Calculated properties

Q: What does DFT-r2SCAN give for a dilute Ru impurity in pentatungsten trisilicide in I4/mcm (remark: it replaces W)?
A: The heat of solution at saturation is 0.68 eV and the change of volume is -1.4 Å³ per solute atom.

Q: What does DFT-r2SCAN give for a dilute Cu impurity in TaW<sub>7</sub> in P4/mmm (remark: it replaces W)?
A: The heat of solution at saturation is 1.83 eV and the change of volume is -2.8 Å³ per solute atom.

Q: What does DFT-r2SCAN give for a dilute Ag impurity in hexagonal tantalum diboride (remark: it replaces Ta)?
A: The heat of solution at saturation is 2.60 eV, the change of volume is 3.3 Å³ per solute atom and the strongest binding with a neighbouring vacancy is 0.28 eV.

Task: estimate the DFT-r2SCAN result for a dilute Ru solute in 3R-CaSi2 in R-3m (remark: it replaces Si).
Answer: heat of solution at saturation 2.81 eV, change of volume -0.6 Å³ per solute atom and strongest binding with a neighbouring vacancy 1.47 eV

Q: What does DFT-r2SCAN give for a dilute Ga impurity in C14 Laves phase Mg<sub>2</sub>Cu<sub>3</sub>Si (remark: it replaces Si)?
A: The heat of solution at saturation is -0.02 eV and the change of volume is 3.0 Å³ per solute atom.

Q: What does DFT-r2SCAN give for a dilute Te impurity in Ti<sub>2</sub>CN in P4/mmm (remark: it replaces N)?
A: The heat of solution at saturation is 6.93 eV and the change of volume is 22.7 Å³ per solute atom.

Q: What does DFT-r2SCAN give for a dilute Si impurity in La<sub>3</sub>V<sub>2</sub>N<sub>6</sub> in I4/mmm (remark: it replaces V)?
A: The heat of solution at saturation is 1.46 eV and the change of volume is -3.0 Å³ per solute atom.

Task: estimate the DFT-r2SCAN result for dilute oxygen replacing boron in scandium dodecaboride in Fm-3m.
Answer: heat of solution at saturation 4.93 eV, change of volume -2.3 Å³ per solute atom and strongest binding with a neighbouring vacancy 1.52 eV

Task: estimate the DFT-r2SCAN result for a dilute Ni impurity in AlTi<sub>7</sub>N<sub>8</sub> in Fm-3m (remark: it replaces Al).
Answer: heat of solution at saturation 0.41 eV, change of volume 1.4 Å³ per solute atom and solute moment 1.5 μB

Task: estimate the DFT-r2SCAN result for a dilute Si solute in HfTi7N8 in Fm-3m (remark: it replaces Hf).
Answer: heat of solution at saturation 2.11 eV and change of volume -7.3 Å³ per solute atom

Q: What does DFT-r2SCAN give for dilute titanium replacing niobium in monoclinic Nb<sub>6</sub>C<sub>5</sub> in C2/m?
A: The heat of solution at saturation is -0.28 eV and the change of volume is -1.6 Å³ per solute atom.

Task: estimate the DFT-r2SCAN result for a dilute Al impurity in dimolybdenum nitride in I4<sub>1</sub>/amd (remark: it replaces Mo).
Answer: heat of solution at saturation 1.74 eV and change of volume -1.7 Å³ per solute atom

Q: What does DFT-r2SCAN give for a dilute Mo impurity in xifengite (Fe<sub>5</sub>Si<sub>3</sub>) (remark: it replaces Fe)?
A: The heat of solution at saturation is 0.49 eV, the change of volume is 4.2 Å³ per solute atom and the solute moment is 0.2 μB.

Q: What does DFT-r2SCAN give for a dilute P impurity in ZrPtSi in Pnma (remark: it replaces Si)?
A: The heat of solution at saturation is 0.28 eV and the change of volume is -1.2 Å³ per solute atom.

Task: estimate the DFT-r2SCAN result for a dilute Sb impurity in LaIrSi in P2<sub>1</sub>3 (remark: it replaces Si).
Answer: heat of solution at saturation 1.27 eV and change of volume 10.6 Å³ per solute atom

Task: estimate the DFT-r2SCAN result for a dilute Sn impurity in Co<sub>2</sub>AlSi<sub>2</sub> in P-3m1 (remark: it replaces Si).
Answer: heat of solution at saturation 1.49 eV and change of volume 10.0 Å³ per solute atom

Task: estimate the DFT-r2SCAN result for a dilute Zn impurity in L12 YTl<sub>3</sub> (remark: it replaces Tl).
Answer: heat of solution at saturation 0.43 eV and change of volume -10.6 Å³ per solute atom

Q: What does DFT-r2SCAN give for a dilute Ga impurity in Fe2P-type Pd<sub>2</sub>Ge (remark: it replaces Ge)?
A: The heat of solution at saturation is 0.04 eV and the change of volume is -0.3 Å³ per solute atom.

Task: estimate the DFT-r2SCAN result for a dilute Co impurity in Ti<sub>3</sub>InN in Pm-3m (remark: it replaces In).
Answer: heat of solution at saturation 0.61 eV, change of volume -9.0 Å³ per solute atom and solute moment 1.8 μB

Q: What does DFT-r2SCAN give for a dilute Cr impurity in Ru<sub>3</sub>IrO<sub>8</sub> in Immm (remark: it replaces Ru)?
A: The heat of solution at saturation is 0.12 eV, the change of volume is -2.3 Å³ per solute atom and the solute moment is 2.1 μB.

Q: What does r²SCAN+rVV10 give for a dilute Se solute in Cu2ZnGeTe4 in I-42m (remark: it replaces Te)?
A: The heat of solution at saturation is 0.29 eV and the change of volume is -11.2 Å³ per solute atom.

Q: What does DFT-r2SCAN give for a dilute Sn impurity in orthorhombic TiNiSi (remark: it replaces Si)?
A: The heat of solution at saturation is 1.28 eV and the change of volume is 10.4 Å³ per solute atom.

Q: What does DFT-r2SCAN give for a dilute Ga impurity in SrCo<sub>2</sub>Ge<sub>2</sub> in I4/mmm (remark: it replaces Ge)?
A: The heat of solution at saturation is 0.54 eV and the change of volume is 0.4 Å³ per solute atom.

Task: estimate the DFT-r2SCAN result for a dilute Sr impurity in Ti<sub>7</sub>VN<sub>8</sub> in Fm-3m (remark: it replaces V).
Answer: heat of solution at saturation 3.86 eV and change of volume 13.6 Å³ per solute atom

Q: What does DFT-r2SCAN give for a dilute Te impurity in BaNb<sub>4</sub>O<sub>6</sub> in P4/mmm (remark: it replaces O)?
A: The heat of solution at saturation is 5.65 eV and the change of volume is 24.7 Å³ per solute atom.

Q: What does DFT-r2SCAN give for a dilute Mg impurity in Sc<sub>3</sub>SnC in Pm-3m (remark: it replaces Sn)?
A: The heat of solution at saturation is -0.25 eV, the change of volume is 4.4 Å³ per solute atom and the strongest binding with a neighbouring vacancy is -0.38 eV.

Q: What does DFT-r2SCAN give for a dilute As impurity in orthorhombic perovskite calcium ruthenium trioxide (remark: it replaces Ru)?
A: The heat of solution at saturation is 1.41 eV and the change of volume is -3.5 Å³ per solute atom.

Task: estimate the DFT-r2SCAN result for a dilute Ir impurity in MnAl<sub>12</sub> in Im-3 (remark: it replaces Mn).
Answer: heat of solution at saturation 0.56 eV, change of volume -1.1 Å³ per solute atom and solute moment 0.1 μB

Q: What does DFT-r2SCAN give for a dilute Y impurity in C54 titanium disilicide (remark: it replaces Ti)?
A: The heat of solution at saturation is 2.68 eV and the change of volume is 16.0 Å³ per solute atom.

Task: estimate the DFT-r2SCAN result for a dilute Pd impurity in Nb<sub>4</sub>CuSi in P4/mcc (remark: it replaces Cu).
Answer: heat of solution at saturation 0.71 eV and change of volume 3.9 Å³ per solute atom

Task: estimate the DFT-r2SCAN result for a dilute Al impurity in TiPt<sub>8</sub> in I4/mmm (remark: it replaces Ti).
Answer: heat of solution at saturation -0.04 eV and change of volume -1.2 Å³ per solute atom

Q: What does DFT-r2SCAN give for a dilute B solute on C's site in V5SiC2 in I4/mcm?
A: The heat of solution at saturation is -0.12 eV and the change of volume is 1.1 Å³ per solute atom.